r2SCAN+rVV10 gives hexagonal Pt2Te in P63/mmc a magnetic moment of 0.00 μ_B/atom. r2SCAN+U predicts that monoclinic MnO6Pr2Ti in P21/c (remark: 4f moments left out) has a magnetic moment of 0.00 μ_B/atom. HSE06 hybrid DFT predicts that orthorhombic CFLaN2 in Cmcm has a magnetic moment of 0.00 μ_B/atom. r2SCAN meta-GGA gives tetragonal HgNa2O2 in I4/mmm a magnetic moment of 0.00 μ_B/atom. HSE06+D3 predicts that Hg5Te4Se in R3m has a magnetic moment of 0.00 μ_B/atom. r2SCAN meta-GGA gives monoclinic Ca3Si2Zn in P21/m a magnetic moment of 0.00 μ_B/atom. r2SCAN meta-GGA gives Sr3In3Ga2 in Cmcm a magnetic moment of 0.00 μ_B/atom. r2SCAN meta-GGA gives rhombohedral Lu3O6Sc in R-3 a magnetic moment of 0.00 μ_B/atom. r2SCAN+rVV10 predicts that orthorhombic Al2InP3 in Imm2 has a magnetic moment of 0.00 μ_B/atom. r2SCAN meta-GGA predicts that tetragonal BNi5Si in P4/mmm (remark: the magnetic order is undecided) has a magnetic moment of 0.06 μ_B/atom. r2SCAN meta-GGA predicts that orthorhombic CdSi2Y6 in Immm has a magnetic moment of 0.00 μ_B/atom. r2SCAN+U gives Ba4Cu2O7 in P21/c a magnetic moment of 0.00 μ_B/atom. r2SCAN meta-GGA predicts that Y3Ge5 in Fdd2 has a magnetic moment of 0.00 μ_B/atom. r2SCAN meta-GGA predicts that monoclinic Nb2SeTe2 in C2/m has a magnetic moment of 0.00 μ_B/atom. r2SCAN meta-GGA predicts that orthorhombic CuKTb2Te4 in Cmcm (remark: 4f moments left out) has a magnetic moment of 0.00 μ_B/atom. HSE06 hybrid DFT gives tetragonal ordered CuIn0.5Ga0.5Te2 in I-4 a magnetic moment of 0.00 μ_B/atom. r2SCAN meta-GGA predicts that hexagonal MoRh5 in P-62m has a magnetic moment of 0.00 μ_B/atom. r2SCAN+rVV10 predicts that cubic Ba12In3O4 in Im-3 has a magnetic moment of 0.00 μ_B/atom. r2SCAN meta-GGA gives La3Mg4Si4 in Immm a magnetic moment of 0.09 μ_B/atom. r2SCANh gives monoclinic lithium orthoantimonate in P2/c a magnetic moment of 0.00 μ_B/atom. r2SCAN meta-GGA gives monoclinic lead(II) selenate in P21/c a magnetic moment of 0.00 μ_B/atom. r2SCAN+rVV10 predicts that cubic AlMn4V3 in Im-3m has a magnetic moment of 0.50 μ_B/atom. rev-vdW-DF2 predicts that monoclinic Ga2S5 in C2/m has a magnetic moment of 0.00 μ_B/atom. r2SCAN meta-GGA predicts that Ba6IrO2 in C2/c has a magnetic moment of 0.07 μ_B/atom. r2SCAN meta-GGA gives Y5Si2Sb2 in Cmce a magnetic moment of 0.00 μ_B/atom. r2SCAN+rVV10 gives tetragonal GeHf3O8 in I-42m a magnetic moment of 0.00 μ_B/atom. r2SCAN+rVV10 gives cubic In3Se4 in Fd-3m a magnetic moment of 0.00 μ_B/atom. r2SCAN meta-GGA gives monoclinic MgNaO6WY in P21 a magnetic moment of 0.00 μ_B/atom. r2SCAN meta-GGA predicts that AuScO2 in P63/mmc has a magnetic moment of 0.00 μ_B/atom. r2SCAN meta-GGA predicts that tetragonal ordered LiMg0.5Cd0.5P in I-42d has a magnetic moment of 0.00 μ_B/atom. r2SCAN meta-GGA gives hexagonal CoGa3Nb2 in P63/mmc a magnetic moment of 0.00 μ_B/atom. r2SCAN meta-GGA gives WFeB in Pnma a magnetic moment of 0.00 μ_B/atom.